Calculated properties

## Mg + Tl system (two neutral atoms in free space), lowest-lying state found, central collision (b = 0), energy in the centre-of-mass frame
scalar-relativistic LDA results
remark: not checked against measurements
distance of closest approach (at 1000 eV): 0.562 Å
distance of closest approach (at 3000 eV): 0.3893 Å

## reaction SiClBrI(g) + e⁻ → SiBrI⁻(g) + Cl(g)
CCSD(T)//ωB97X-D3(BJ) results
remark: not checked against measurements
thermochemical threshold energy at 0 K: 1.22 eV

## w-MgSe with a 180° domain wall on (112̄0), armchair IDB, +3% biaxial strain in the c-plane
r2SCAN meta-GGA results
remark: not checked against measurements
wall energy: 64.9 mJ/m²
barrier for the whole wall to move one step: 68.9 mJ/m²
change in polarization across the wall: 89.7 μC/cm²

## SiC (space group P6₃mc, no. 186), substitutional P on the Si site at the (6,2) double Shockley stacking fault on the (0001) plane, 4H structure, Zhdanov symbol written toward the silicon face, +1 charge state, energy zero at its cubic site in the bulk on the lower-energy side of the polar stacking fault
r2SCAN (VASP) results
remark: not checked against measurements; uncertain by about 0.01 eV from the potential step across the fault
site energy (0.9 Å from the fault's middle towards the anion face, in cubic stacking): 0.100 eV
site energy (1.6 Å from the fault's middle towards the cation face, in cubic stacking): 0.165 eV
site energy (3.5 Å from the fault's middle towards the anion face, in cubic stacking): 0.037 eV
site energy (4.1 Å from the fault's middle towards the cation face, in cubic stacking): 0.231 eV
site energy (13.5 Å from the fault's middle towards the anion face, in hexagonal stacking): 0.047 eV

## wurtzite Zn₀.₆₇Mg₀.₃₃O doped with Ti (2.08% of cation sites), charge-compensated by cation vacancies (2.08% of cation sites), fully relaxed Zn₃₀Mg₁₆TiO₄₈ supercell, one special quasi-random structure
r2SCAN meta-GGA results
remark: not checked against measurements
longitudinal sound speed along c at open circuit: 6.47 km/s

## an O vacancy near the interface of amorphous SiO2 on amorphous InGaZnO4, 5.6 Å into the amorphous SiO2 from interface 2, at a site bonded to 2 Si
HSE06 hybrid DFT results
remark: one site in one model; a metastable level; this method missed its lab check; includes rebonding
vertical level above valence band of amorphous InGaZnO4 (charge +1 to 0): 2.78 eV
relaxation energy after the vertical transition (charge +1 to 0): 2.14 eV
mass-weighted displacement ΔQ between the charge states (+1/0): 3.3 amu^½ Å

## tungsten at the coincidence-site-lattice interface between ruthenium (0001) and titanium (0001), substituting on the most compressed Ru site, one solute atom per 1.01 nm², matched at 16:13 surface cells, rotated by 13.9°, Ti strained by 2.2% and 2.2%
r2SCAN meta-GGA results
remark: not checked against measurements; an idealized interface, with no sites tried inside the Ti
segregation energy from a substitutional site in bulk Ru (negative if bound): 0.05 eV

## non-crystalline In–Ga–Zn oxide with [In]:[Ga]:[Zn] = 5:1:6, In atom (neighbours O at 2.10, 2.12, 2.20, 2.35, 2.37 and 2.39 Å; nearest metal Zn at 3.06 Å; 5.04 Å from the defect) at interstitial H (charge 0; as H on metal; nearest metals Zn at 1.7 Å, Zn at 1.8 Å, Ga at 2.9 Å, In at 3.0 Å and Zn at 3.1 Å)
LAK on r2SCAN geometries results
remark: a learned potential made the glass; the structure isn't a minimum in HSE06; the isotropic part lacks core polarization; this form is never the stable one in HSE06
isotropic ¹¹⁵In hyperfine coupling: -46.6 MHz
principal ¹¹⁵In hyperfine value (smallest in size): -45.1 MHz
principal ¹¹⁵In hyperfine value (middle in size): -47.0 MHz
principal ¹¹⁵In hyperfine value (largest in size): -47.7 MHz

## isolated W adatom at the A step of stepped Pt(111) (square microfacet)
RPBE results
remark: the same calculation in r2SCAN+rVV10 missed its lab check on barriers; the adatom is metastable, as it's lower once it enters or rearranges the surface
hopping barrier on the upper terrace: 0.176 eV
hopping barrier along the step's foot: 1.027 eV
barrier for descending the step by a hop, from its upper edge: 1.286 eV
Ehrlich-Schwoebel barrier by a hop (descent saddle less terrace saddle): 0.957 eV
barrier for descending the step by exchange, from its upper edge: 0.052 eV
Ehrlich-Schwoebel barrier by exchange (descent saddle less terrace saddle): -0.277 eV

## an isolated pair of neutral He and La atoms, lowest electronic state found, spin-unrestricted
scalar-relativistic r2SCAN results
expectation value of S² (1.4 Å apart): 3.76
expectation value of S² (1.5 Å apart): 3.76
expectation value of S² (1.6 Å apart): 3.75
expectation value of S² (1.8 Å apart): 3.75
expectation value of S² (2 Å apart): 3.75
expectation value of S² (2.2 Å apart): 3.75

## O vacancy with added N near the interface of SiO2 on Si3N4, 0.2 Å into the a-Si₃N₄ from interface 1
HSE06 hybrid DFT results
remark: one site in one model; the carrier is trapped on other atoms nearby; not checked against measurements
binding energy (positive if bound) relative to a free N atom (charge -1 before and after): 7.20 eV
binding energy (positive if bound) relative to a free N atom (Fermi level at the CBM of amorphous Si3N4): 7.20 eV

## the gas-phase dissociative electron attachment e⁻ + TaCl4Br → TaCl4⁻ + Br
ωB97M-V//ωB97X-D3(BJ) results
remark: not checked against measurements; far from the other functionals; a ground state's spin is unsure
thermochemical threshold energy at 0 K: 0.82 eV

## diamond cubic Si, Cl interstitial (Clᵢ), defects of charge +1 at 1 × 10²⁰ cm⁻³, no scattering by free electrons or holes
HSE06 (partly with r2SCAN force constants) + T-matrix and Boltzmann transport results
remark: the same calculation in r2SCAN missed its lab check on dopants that give free carriers; from a small supercell, whose images affect the defect strongly; rough, as an atom is too loosely held to be harmonic
mean phonon-defect scattering rate from the force-constant change alone (1 THz): 0.012 ns⁻¹
mean phonon-defect scattering rate from the force-constant change alone (1.5 THz): 0.074 ns⁻¹
mean phonon-defect scattering rate from the force-constant change alone (2 THz): 0.48 ns⁻¹
mean phonon-defect scattering rate from the force-constant change alone (3 THz): 80 ns⁻¹
mean phonon-defect scattering rate from the force-constant change alone (4 THz): 80 ns⁻¹
mean phonon-defect scattering rate from the force-constant change alone (6 THz): 61 ns⁻¹

## bond scission HCOOH(a) → COOH(a) + H(a) on Ru(0001) with an ethylbenzene adlayer of 1.3 molecules/nm², 1.59 nm² cell, PhEt: ethylbenzene
optB88-vdW//rev-vdW-DF2 results
remark: the same calculation in rev-vdW-DF2 missed its lab check on clean surfaces' barriers; any barrier to entering the layer is left out
energy of the transition state relative to the gas-phase reactant: -0.44 eV

## amorphous SiO2 with 4.1 OH per nm², reaction O-H* + CoCp2 → O-Co(C5H5)* + CpH (CoCp2 = bis(cyclopentadienyl)cobalt), 1.45 nm² cell
HSE06-D3(BJ)//r2SCAN+rVV10 results
remark: not checked against measurements; its electronic state is in doubt; one patch of a glass that a learned potential made; other bonds change too; the slab has a lower form
reaction energy (from the separated reactants to the separated products): -0.08 eV
desorption energy of the gaseous product: 0.51 eV

## Si–N bond-breaking reaction between H₂PO₄⁻ and a cluster mimicking silicon nitride (SiF₃-NHSiH₃) under aqueous conditions, 1 M etchant, 3 more waters treated explicitly, associative channel
ωB97M-V/C-PCM//B3LYP-D4 results
remark: this method missed its lab check
Gibbs energy of the third intermediate relative to the separated reactants (adduct, 25 °C): -58.0 kJ/mol
Gibbs energy of the fourth transition state relative to the separated reactants (Si-N breaks, 25 °C): -21.0 kJ/mol
Gibbs energy of the product complex relative to the separated reactants (25 °C): -52.1 kJ/mol

## ordered Hf₀.₅Zr₀.₅O₂ (space group P2₁, no. 4), C interstitial (Cᵢ), ordered alloy
r2SCAN with HSE06 band edges results
remark: a lower state may be missing; an unsure finite-size correction; such peaks were too low in GaN
emission peak if radiative (electron capture at charge +4): 1.34 eV

## anatase TiO₂ supercell of 8 formula units with 2 Al substituting for Ti and 2 Cl for O, most stable configuration found, cell and ions fully relaxed, P1̄ symmetry, ideal anatase axes (a ≤ b)
DFT (PBEsol) results
remark: not checked against measurements
lattice constant a: 3.670 Å
lattice constant b: 3.718 Å
lattice constant c: 12.028 Å
volume per formula unit: 40.79 Å³
largest deviation of a cell angle from 90°: 6.1 degrees

## bare Cu(111), tricarbonyl(trimethylenemethane)ruthenium adsorbed on a full inhibitor layer of 2,2,6,6-tetramethyl-3,5-heptanedione (enol) (bound by Hthd → C11H19O2* + ½ H2; 1.3 per nm²), 1.48 nm² cell
optB88-vdW//r2SCAN+rVV10 results
remark: not checked against measurements; the inhibitors move aside, over an unknown barrier
molecular adsorption energy (negative if bound): -0.29 eV

## dangling bond of a carbon antisite (top-layer silicon site, bonded to three carbon atoms) near the polar-face 4H-SiC–SiO₂ interface of model 4, 0.9 Å into the 4H-SiC from interface 1, the Si face, (0001), of 4H-SiC against SiO2, total charge 0, reaction: C• + H2 → C-H + H
HISS + transition-state theory with a kT/h prefactor results
remark: one path at one site in one model; the same calculation in HSE06 missed its lab check
log10 of the zero-point-corrected forward rate per second (at 125 °C): 6.3
log10 of the zero-point-corrected forward rate per second (at 400 °C): 9.2
log10 of the zero-point-corrected reverse rate per second (at 125 °C): 10.7
log10 of the zero-point-corrected reverse rate per second (at 400 °C): 11.8

## beta-Si₃N₄ (space group P6₃/m, no. 176), Au interstitial (Auᵢ), charge 0, spin 1/2, about C3h symmetry, nucleus: N with 3 Si at 1.75 to 1.77 Å, 2.54 Å from the atom with the most spin, mean of 3 alike
r2SCAN on HSE06 geometries results
quadrupole coupling eQVzz/h of ¹⁴N: -1.79 MHz
net spin on the atom (in its Voronoi cell): 0.087 electrons

## Cu substituting for Al at the Σ5 (310)[001] symmetric tilt grain boundary in L12 Al3Sc, substituting for Al 0.9 Å from the boundary plane, one solute atom per 1.06 nm²
r2SCAN meta-GGA results
remark: not checked against measurements
segregation energy from a substitutional site in bulk Al3Sc (negative if bound): -0.71 eV

## wurtzite GaN co-doped with Ca (12.5% of cation sites) and Zr (12.5% of cation sites), fully relaxed, single Ga₃₆Ca₆Zr₆N₄₈ SQS, single domain
r2SCAN+rVV10 results
remark: this method missed its lab check
piezoelectric constant d33: 9.6 pm/V
piezoelectric constant d31: -3.9 pm/V
piezoelectric constant d15: -3.9 pm/V
piezoelectric constant d33,f of a clamped film (along c): 5.96 pm/V

## Ru(EtCp)2 adsorbed on bare bixbyite In2O3(111), not dissociated, surface concentration 0.56E14 cm-2
r2SCAN+rVV10 results
deformation energy of the surface: 0.08 eV
deformation energy of the adsorbate: 0.03 eV
interaction energy of the deformed adsorbate and surface: -1.50 eV
nonlocal dispersion term of the adsorption energy: -0.67 eV